Simulation summary

compound	space group	functional	shear modulus [GPa]	Young modulus [GPa]	Poisson ratio	D_calc [g/cm^3]	hydrostatic bulk modulus [GPa]	A^U
Co3MnSe4	P-43m	r2SCAN	23.8	57.3	0.20	5.30	32.2	0.01
SrGaC	C2/m	r2SCAN	29.6	73.6	0.24	4.21	47.0	0.39
MnP-type molybdenum monoarsenide	-	r2SCAN	86.6	224	0.29	8.72	176	0.57
Dy2Fe17C3 (dysprosium iron carbide)	#166	r2SCAN	82.2	210	0.27	7.95	154	0.05